| Compound | Symmetry | Case | Theory | Remark | Net spin moment of the cell [μB] | Largest spin moment on one atom [μB] |
|---|---|---|---|---|---|---|
| SiO2 | P21/c | Ga substituting for Si (site 3 of 4), 1 in 16 | TASK | - | 1 | 0.362 |
| Tl₂PtCl₆ | No. 225 | Fe-on-Pt substitution (FePt), substituted fraction x = 1/4 | r2SCAN+rVV10 | - | 4 | 3.533 |
| wakefieldite (YVO₄) | - | Re-on-Y substitution (Re_Y), substituted fraction x = 1/8 | mTASK | - | 4 | 2.677 |
| cubic MgZrF₆ | - | Nb-on-Zr substitution (NbZr), substituted fraction x = 1/4 | DFT-PBEsol | - | 1 | 0.583 |
| tetragonal AgGaS₂ | - | W-on-Ga substitution (WGa), substituted fraction x = 1/10 | r2SCAN+D3(BJ) | - | 1 | 0.533 |
| Hf₃ZrS₅Te₃ | No. 6 | I-on-Te substitution (ITe) (next to 2 Hf and 1 Zr), substituted fraction x = 1/6 | r2SCAN+rVV10 | doubtful: the moment doesn't fit the electron count, so bands are partly filled on this k-mesh | 0.571 | 0.139 |
| wolframite-type ZnWO₄ | - | La-on-W substitution (LaW), substituted fraction x = 1/4 | DFT-r2SCAN | - | 3 | 0.780 |
| GaAl7Sb8 | P3m1 | Ti substituting for Al (site 3 of 7), 1 in 21 | DFT-r2SCAN | - | 1 | 0.955 |